GaMg6O8 (Fm-3m, cubic), neutral magnesium monovacancy (V_{Mg}), 30-atom host supercell by LDA -> density of states within about 0.4 eV of the Fermi level 0.751 states/eV per atom
AgZn4 (I4/mmm, tetragonal) by PBEsol -> bulk modulus 96 GPa
Br2CaClIn (Cmcm, orthorhombic) by SOGGA -> hole mass (harmonic mean over directions) 1.359 m_e
MgPb3S2SeTe (P1, triclinic) by Hartree-Fock -> calculated band gap 5.30 eV